Computed values

When CdAl2SiSb4 (I-42m) is calculated with r2SCAN with spin-orbit coupling, the energy separation between the valence-band maximum and the split-off band in r2SCAN is 0.639 eV, the VBM spin splitting (r2SCAN) is 0.000 meV, the linear spin-splitting coefficient at the valence band maximum (r2SCAN) is 0.18 eV Å, the Rashba contribution to the spin texture at the valence band edge (r2SCAN) is 0.00 % and the fraction of the valence-band-edge spin texture along a single axis (r2SCAN) is 50 %.